Q: What does r2SCAN meta-GGA give for a Ge dangling bond (backed by three Si) with added H near the interface of SiO2 on relaxed Si0.75Ge0.25(001) (0.6 Å into the Si0.75Ge0.25 from interface 2) (remark: one site in one model; this method missed its lab check)?
A: The Ge–H interatomic distance, q = 0 is 1.520 Å, the ω_e of the Ge-H stretch, charge state 0 is 2162 cm-1, the anharmonic germanium-hydrogen stretching wavenumber, charge 0 is 2097 cm-1, the harmonic ν(Ge-D) at q = 0 is 1539 cm-1 and the anharmonic stretch wavenumber of the Ge-D bond, charge 0 is 1507 cm-1.

Q: What does ωB97X-D3(BJ) give for gaseous Ge2H4⁻ (doublet, anion of: digermene)?
A: The length of the Ge–H bond is 1.584 Å and the r(Ge-Ge) is 2.429 Å.

Q: What does r2SCAN meta-GGA give for a Ge dangling bond (backed by three Ge) with added H near the interface of nitrided GeO2 on Ge(001) (0.9 Å into the Ge from interface 2) (remark: one site in one model; this method missed its lab check)?
A: The Ge–H interatomic distance, q = 0 is 1.518 Å, the ω_e of the Ge-H stretch, charge state 0 is 2170 cm-1, the anharmonic germanium-hydrogen stretching wavenumber, charge 0 is 2105 cm-1, the harmonic ν(Ge-D) at q = 0 is 1545 cm-1 and the anharmonic stretch wavenumber of the Ge-D bond, charge 0 is 1513 cm-1.